{"formula": "Si(111):Br (1 Br per top Si)", "case": "etch step (*Si)3SiBr + MeOH(g) → (*Si)3Si(OCH3) + HBr(g) (MeOH replacing Br), lateral cell size: 1.15 nm²", "xc": "transition-state theory on HSE06-D3(BJ)//r2SCAN+rVV10", "remark": "r2SCAN+rVV10 missed its lab check on barriers", "log10 reaction rate (s⁻¹ per free site, from gas, 1 Torr, 25 °C)": -41.0, "log10 reaction rate (s⁻¹ per free site, from gas, 1 Torr, 250 °C)": -23.5, "log10 reaction rate (s⁻¹ per free site, from gas, 1 Torr, 600 °C)": -14.1, "base-10 logarithm of the first-order rate constant in s⁻¹ for reaction of the adsorbed reactant at 25 °C": -34.6, "base-10 logarithm of the first-order rate constant in s⁻¹ for reaction of the adsorbed reactant at 250 °C": -15.9}